First-principles data

Crystal	Space group	Case	Theory	Result
(11-20) Co₃Si₂ surface	P-6m2, No. 187	7.5-Å-thick slab	DFT (PBEsol)	work function Φ 5.04 eV
Ga₄Se₃S	Cm, No. 8	sheet, 2 ML	DFT-LDA	directionally averaged hole effective mass (harmonic mean) 2.499 mₑ